Q: What does r2SCAN on HSE06 geometries give for a H–H defect pair (Hᵢ–Hᵢ) in zincblende BN (charge +1, spin 1/2, about C3v symmetry, nucleus: B with 2 H at 1.31 to 1.42 Å and 3 N at 1.50 to 1.51 Å, 1.31 Å from the atom with the most spin) (remark: this charge is never the stable one)?
A: The ¹¹B quadrupolar coupling constant C_Q is 1.78 MHz and the local spin population from Voronoi analysis is 0.144 electrons.

Task: estimate the harmonic transition-state theory on optB88-vdW//rev-vdW-DF2 result for the reaction Ni(tmeda)Cl2* → Ni(CH3N(CH2)CH2CH2N(CH3)CH3)Cl2* + H* on Al/Ni-terminated NiAl(110) precovered with 11.0 H per nm² (1.64 nm² cell, tmeda: tetramethylethylenediamine) (remark: the same calculation in rev-vdW-DF2 missed its lab check on clean surfaces' barriers; may be too fast, as any rise to the separated fragments isn't counted).
Answer: log10 of the forward rate coefficient in s⁻¹ at 200 °C -4.6, log10 of the forward rate coefficient in s⁻¹ at 300 °C -1.7 and log10 of the forward rate coefficient in s⁻¹ at 400 °C 0.4